DFT results

r2SCAN predicts that Ta5Mn4Ru [P4/mmm] has a lightness (L*) of 81, a colour parameter a* of -1, a yellowness (b*) of 0.00 and a colour coordinate C* (CIELAB) of 1.
r2SCAN gives SrLaON [R3m] a density-of-states mass of conduction electrons of 1.5 m_e, an effective conduction band density of states (300 K) of 4.6e+19 cm⁻³, an E_CB2 − E_CB1 of 2.49 eV, an effective hole mass of 3.4 m_e, a density-of-states mass md* for holes of 12 m_e and a Nv at 300 K of 1.1e+21 cm⁻³.